## monoclinic rubidium sodium vanadium oxide (RbNaV2O6) in C2/c, monoclinic
r2SCAN+SOC results
spin splitting of the valence band: 0.00 meV
coefficient α of the SOC-induced valence-band spin splitting: 0.00 eV Å
spin splitting of the conduction band: 0.00 meV
SOC-induced spin-splitting parameter α (conduction band): 0.00 eV Å